Calculations on an As substitutional on S (next to 2 Mo and 1 W) in a sheet of WMoS2Se2 (1-in-12 replacement) with SevenNet-0 (machine-learned potential) yield a substitutional energy of 1.10 eV. With r2SCAN+D3(BJ), we obtain for a Nb substitutional on Ag in AZTS (#121) (1-in-10 replacement) (remark: doubtful) a substitutional energy of 0.63 eV. Calculations on a N substitutional on S in 1T-niobium disulphide (1-in-18 replacement) with r2SCAN+D3(BJ)-ATM yield a substitutional energy of 0.83 eV. With WC, we obtain for Mn substituting for Cu (site 1 of 4) in Cu10Sn3 (P63/m) (1 in 20) (remark: doubtful: it includes the strain energy of another functional's geometry) a substitutional energy of 0.67 eV. Calculations on a Ni substitutional on Cu (5-fold site) in Sr2AgCu3P4 (#21) (1-in-9 replacement) with r2SCAN meta-GGA yield a substitutional energy of -0.75 eV. Calculations on Sb substituting for Hg in CdHgZn2Te4 (P-4m2) (1 in 4) with MACE-MPA-0 (machine-learned potential) yield a substitutional energy of 1.40 eV. With r2SCAN+D3(BJ), we obtain for a P substitutional on Se (site 2 of 4) in TaPt3Se8 (#164) (1-in-24 replacement) a substitutional energy of 0.67 eV. With PET-MAD-S 1.6 (machine-learned potential), we obtain for a vanadium substitutional on Nb in Nb3S4 (#176) (1-in-12 replacement) a substitutional energy of 0.51 eV. With r2SCAN meta-GGA, we obtain for Al substituting for Ga in Ba2Pt5Ga4 (Fmmm) (1 in 12) a substitutional energy of -0.33 eV. Calculations on a S substitutional on N (site 2 of 2) in TaWN (#157) (1-in-9 replacement) with r2SCAN meta-GGA yield a substitutional energy of 3.32 eV. With HSE06 hybrid DFT, we obtain for an Al substitutional on Ga (5-fold site) in Ba2Zn4Ga3Ge (#21) (1-in-9 replacement) a substitutional energy of 0.38 eV. With HSE06 hybrid DFT, we obtain for As substituting for N (next to 2 Sc and 3 Y) in YSc2N3 (Cmcm) (1 in 18) a substitutional energy of 3.32 eV.